Calculated properties

When interstitial Rh in zinc-blende GaAs (space group F-43m) (charge -1, atom: As with 4 Ga at 2.40 to 2.55 Å and 1 Rh at 2.47 Å, 2.5 Å from the defect) is calculated with r²SCAN, the ground-state q_Bader(As) is -0.63 e and the change in As Bader charge relative to the perfect crystal is 0.04 e.
We ran LDA on r²SCAN+rVV10 geometries on a shorted capacitor of polar (Pca21) Hf0.5Zr0.5O2 (111) between Pt(111) electrodes (6 cation planes thick, ordered alloy, fcc Pt strained to fit the film, abrupt single-domain model, polarization counted from cubic fluorite, with Al in place of all the outermost cations and 1/2 O removed for each outermost cation at its top interface, polarized away from the top interface) (remark: the same calculation in HSE06 missed its lab check; an electrode reconstructed) and found that its φBn at the interface where P points from the electrode into the film is 2.05 eV, its Schottky barrier for electrons ΦBn (P toward the contact) is 1.98 eV, its p-type Schottky barrier with polarisation pointing away from the interface is 1.87 eV and its hole barrier height for polarization directed toward the interface is 1.94 eV.
When monolayer GaSe-type AlSe on a polar monolayer of CuInP2Se6 (√3×√3 on 1×1 cells, rotated by 30°, the polar layer strained to fit, the polar layer's dipole away from GaSe-type AlSe, which lies on its side without the Cu) is calculated with optB86b-vdW (remark: not checked against measurements; sensitive to the choice of valence shells), the interlayer binding energy per unit area is 19.54 meV Å⁻² and the vertical separation between the closest atomic planes of neighboring layers is 3.250 Å.
We ran r²SCAN on an O atom (bonded to 2 In and 2 Ga; 2.78 Å from the defect) at interstitial H (charge +1; as a hydroxyl; nearest metals Ga at 2.3 Å, Ga at 2.6 Å, In at 2.7 Å, Ga at 2.8 Å and In at 3.0 Å) in amorphous oxide with a metal composition of In:Ga:Zn = 1:2:1 (remark: not checked against measurements; a learned potential made the glass; without the cell's charged background, about 0.2 eV higher per unit of positive charge; with the core hole its sign may differ) and found that its initial-state ΔBE(O 1s) vs. the O mean in the defect-free film is 0.56 eV and its ΔEB(O 1s, initial state) with respect to the same site in the defect-free cell is 0.21 eV.
We ran TASK on r²SCAN geometries on crystalline SiGe (F-43m) containing 6.25 Cd_Si impurities per hundred Si sites (1.5×10²¹ cm⁻³) (ordered alloy, periodic dopants in charge state q = 0, undoped lattice parameters from r2SCAN, w/o SOC) (remark: the same calculation in HSE06 missed its lab check) and found that its theoretical shift in bandgap energy from the undoped to the doped crystal (host-like band edges) is -0.384 eV.
We ran r²SCAN+rVV10 on the etch step CF3I(g) → CF3 (on 1 O and 2 Sr) + I (on 2 Sr), with the surface's Ti-O, Sr-O and Sr-O parted (CF3I breaking its C-I bond) on bare tetragonal SrTiO3(001), SrO-ended (1.21 nm² cell) and found that its zero-point vibrational energy correction to the barrier from the adsorbed state is -0.04 eV, its ΔZPE‡ (separated reactants → TS) is -0.04 eV, its zero-point correction to the adsorption energy before reaction is 0 eV and its ΔE_ZPE for the reaction, from isolated reactants to product is 0.06 eV.
We ran ωB97X-D3(BJ) on the gas-phase ligand exchange InF3 + BBr3 → InBrF2 + BBr2F and found that its internuclear separation of the reacting In–F bond in the first reactant is 1.92 Å, its Mayer bond index for the In-F bond that reacts in the first reactant is 0.91, its atomic charge of In in the first reactant from Hirshfeld population analysis is 0.99 e, its d(B–Br) of the reacting bond in the second reactant is 1.89 Å, its MBO(B–Br) for the reacting bond in the second reactant is 1.38 and its q_Hirshfeld(B) in reactant 2 is 0.09 e.
We ran r²SCAN on HSE06 geometries on the complex formed by a Ge-on-Ga substitution and a Mg-on-Ga substitution in β-Ga2O3 (space group C2/m) (charge +1, spin 1/2, on the Ga site with 4 O at a mean 1.84 Å and the Ga site with 6 O at a mean 2.00 Å, about C1 symmetry, nucleus: Ga with 4 O at 1.82 to 1.91 Å, 3.25 Å from the atom with the most spin) (remark: the isotropic part lacks core polarization; in a test radical the isotropic part was over 25% off the all-electron value) and found that its Fermi contact term for ⁶⁹Ga is -43.0 MHz and its axial hyperfine coupling constant b of ⁶⁹Ga (with A∥ = a + 2b) is 0.80 MHz.
We ran DD-r²SCAN on the complex formed by a W-on-Hf substitution and a vacant O site in m-HfO2 (O site type: 3 × Hf at mean 2.08 Å, spin polarization 1 μB at q = +3 and 2 μB at q = +2) (remark: the spin is unsure; the pair isn't bound at some charges; such values missed their lab check) and found that its vertical emission energy for radiative capture of an electron by the defect in charge state +3 is 2.26 eV and its optical ionization energy (vertical) for electron detrapping from charge +2 is 4.46 eV.
We ran PBEsol on r²SCAN geometries on In solute in titanium silicide Ti5Si3 (space group P6_3/mcm) (chemical potentials bounded by the elemental phases or spontaneous vacancy formation, competing compounds not considered) (remark: the same calculation in r2SCAN missed its lab check; this route is in doubt) and found that its equilibrium activation energy for diffusion by the Ti vacancy mechanism, relative to its most stable site (Ti-rich limit) is 7.08 eV and its equilibrium activation energy for diffusion by the Ti vacancy mechanism, relative to its most stable site (Si-rich limit) is 4.07 eV.
When wurtzite AlN with 16.7% Zn and 16.7% Hf on the cation sublattice (+1% biaxially strained (0001) film, disorder represented by a single Al32Zn8Hf8N48 SQS, concerted polarization flip through the flat-layered hexagonal structure) is calculated with r²SCAN+rVV10 (remark: not checked against measurements), the ΔEsw (switching barrier) is 255.6 meV per formula unit, the ΔE between final and initial polarization states, E_final − E_initial, with dopants kept on their original sites is -7.9 meV per formula unit and the c-axis spontaneous polarization, half the polarization change on switching is 114.8 μC/cm².
When interstitial Mo in Ga3AlP4 (space group P-43m) (an ordered alloy, in the growth that favours it most, with chemical potentials relative to the elements of -0.47 eV for Mo) is calculated with r²SCAN with HSE06 band edges (remark: a lower state may be missing; an unsure finite-size correction; not checked against measurements), the formation energy in the +3 charge state with the Fermi level at the valence band maximum is 2.43 eV.